DFT results

According to harmonic transition-state theory on r2SCAN+rVV10//rev-vdW-DF2, the reaction Al(CH3CH(CH2)CH3)2(Me-amd)* → Al(CH3CH(CH2)CH3)2* + Me-amd* on Al/Sc-terminated Al3Sc(111) (Me-amd: N,N'-dimethylacetamidinate) (remark: the same calculation in rev-vdW-DF2 missed its lab check on barriers) has a log₁₀ of the forward rate constant k<sub>f</sub> (s⁻¹) at 200 °C of 10.4, a log₁₀ of the forward rate constant k<sub>f</sub> (s⁻¹) at 300 °C of 10.8, a log₁₀ of the forward rate constant k<sub>f</sub> (s⁻¹) at 400 °C of 11.1, a log10(k<sub>rev</sub>/s⁻¹) at 300 °C, per site at unit coverages of 6.0 and a log10 of the reactive sticking probability at 300 °C of 0.0.
At the r2SCAN-D4//ωB97X-D3(BJ) level, the gas-phase addition VOCl3 + CH3OH → V(CH3O)(OH)Cl3 (remark: not checked against measurements) shows a ΔH<sub>r</sub>(T = 298 K) of 17.7 kJ/mol.
According to rev-vdW-DF2, Pt(acac)2(ad) → Pt(acac)(ad) + acac(ad) on the (111) face of platinum (acac: acetylacetonate) (remark: DFT didn't follow the whole path; the saddle is mainly another motion than the bond's breaking) has a transition-state Pt–O bond length for the bond being broken of 3.32 Å, a transition-state imaginary-mode wavenumber with immobile slab atoms, sign dropped of 10 cm-1, a Q<sub>ads</sub>^TS (Bader, net) of 0.09 e and a ZPE(TS) − ZPE(reactant state) of -0.09 eV.
At the DFT-HSE06 level, SrHgPb (P63mc) (r2SCAN structure) shows a specific Sharvin conductance, (0001) plane of 0.0715 ×10¹⁵ S/m², a specific Sharvin conductance, (10-10) plane of 0.0834 ×10¹⁵ S/m², a specific Sharvin conductance, (11-20) plane of 0.0831 ×10¹⁵ S/m² and a specific Sharvin conductance, (10-11) plane of 0.0811 ×10¹⁵ S/m².
At the DFT-r2SCAN level, an interstitial Pt atom in beta-silicon nitride (μ<sub>tot</sub>(q = +1) = 1 μB, μ<sub>tot</sub>(q = 0) = 0 μB) (remark: the carrier changes its orbital on the way; one vibration describes it poorly; from an extrapolated curve; such barriers missed their lab check, and real ones can be far lower) shows a classical activation energy for hole capture at charge 0, from the CC diagram of 0.01 eV.
At the ωB97M-V//r2SCAN+rVV10 level, acetic acid adsorbed on Ge(100)-(2×1), with one H on each dimer atom (coverage 0.78 per nm², intact) (remark: not checked against measurements) shows a binding energy to the surface (negative if bound) of -0.44 eV.
At the DFT-PBEsol level, the band of the rock of SiH3 bonded to Si (2 modes per cell) at the reacting site after the step SiH4(g) → SiH3* + H* (at two neighbouring top atoms (bare Si and bare Si)) on (111)-oriented silicon with hydrogen surface termination outside the reaction site (1.2 nm² per periodic cell) (remark: not checked against measurements; the product may have lower forms; rough, from few k-points) shows an integrated IR absorption intensity per cell, summed over both in-plane polarisations of 17 km/mol.
At the harmonic transition-state theory on optB88-vdW//rev-vdW-DF2 level, the reaction of adsorbed Ru(CH<sub>3</sub>CH(CH<sub>2</sub>)CH<sub>3</sub>)Cl(CO)<sub>3</sub> with adsorbed H to give adsorbed RuCl(CO)<sub>3</sub> and CH<sub>3</sub>CH(CH<sub>3</sub>)CH<sub>3</sub> on Al-terminated RuAl(100) (remark: the same calculation in rev-vdW-DF2 missed its lab check on barriers) shows a log10 k<sub>fwd</sub> (s⁻¹ per site, unit coverages) at 200 °C of -3.3, a log10 k<sub>fwd</sub> (s⁻¹ per site, unit coverages) at 300 °C of -0.4, a log10 k<sub>fwd</sub> (s⁻¹ per site, unit coverages) at 400 °C of 1.7 and a log10(k<sub>rev</sub>/s⁻¹) at 300 °C, per site at unit coverages of -7.2.